Computed values

MACE-MPA-0 (machine-learned potential) run on Ca2OsH6 (space group Fm-3m), (110) plane strained biaxially by -1% finished: atomic volume = 10 Å³ per atom
LDA+U run on WVO4 (space group Cmmm), NSP calculation finished: atomic volume = 10 Å³ per atom